DFT results

| compound | symmetry | method | remark | formation energy per atom [eV/atom] |
|---|---|---|---|---|
| Ti2Cu2WRu3 | P4mm | rev-vdW-DF2 | doubtful: it includes the strain energy of another functional's geometry | -0.08 |
| Sn2VSe4Te2 | P3m1 | r2SCAN+rVV10 | - | -0.20 |
| C8H21NO4S | P-1, #2 | vdW-DF | doubtful: it includes the strain energy of another functional's geometry | -0.39 |
| HfZr4Zn | P4/mmm, #123 | HSE06 | doubtful: it includes the strain energy of another functional's geometry | -0.02 |
| ReSSe | Cm | rev-vdW-DF2 | - | -0.31 |
| KLiAuAs | R3m | r²SCAN | - | -0.59 |
| La2ZrN2Se2 | I4/mmm, #139 | PBEsol | - | -1.86 |
| Tl2IrBr5 | P4/mmm | WC | doubtful: it includes the strain energy of another functional's geometry | -0.57 |
| ZrSn3SSe7 | P3m1, #156 | LDA | - | -0.62 |
| ZnSnSeTe | P3m1, #156 | r2SCAN+rVV10 | - | -0.38 |
| Au2CoSn | F-43m, #216 | r²SCAN | doubtful | 0.17 |
| Ca2TlGaN2 | P4mm, #99 | SevenNet-0 (machine-learned potential) | - | -0.53 |
| Ta3Fe | Pm-3n | HSE06 | - | 0.32 |
| Sc2PtAl4Pb2 | I4/mmm | OFR2 | doubtful: it includes the strain energy of another functional's geometry | -0.51 |
| Pt5PbGe | P4/mmm, #123 | r²SCAN | - | -0.26 |
| Nb2MoGe2 | P4/mbm | PET-OMAD-S (machine-learned potential) | - | -0.37 |